Calculated properties

- wurtzite ZnO (P63mc), Ag on Zn's site next to Li on Zn's site, charge -1, spin 1/2, about Cs symmetry, nucleus: Zn with 4 O at 1.94 to 1.99 Å, 3.0 Å from the atom with the most spin, mean of 2 alike: PBEsol on HSE06 geometries zinc-67 nuclear quadrupole coupling constant (NQCC) -9.26 MHz, N↑ − N↓ in the atom's Voronoi cell 0.009 electrons